Formula; Symmetry; Method; Result
Sc₂Ru₃Al₂; C2/m; r²SCAN; "Al quadrupolar coupling constant C_Q (absolute value) 4.30 MHz; max. NQR freq. (Al) 1.28 MHz"
FrRbSeO₃; P3̄m1; r²SCAN; "O quadrupolar coupling constant C_Q (absolute value) 8.38 MHz; max. NQR freq. (O) 2.51 MHz"
BaCr₆S₈; R3̄; r²SCAN; "Cr quadrupolar coupling constant C_Q (absolute value) 6.84 MHz; max. NQR freq. (Cr) 3.74 MHz"
RbCuPaSe₃; Cmcm; r2SCAN+rVV10; "Cu quadrupolar coupling constant C_Q (absolute value) 1.67 MHz; max. NQR freq. (Cu) 0.841 MHz"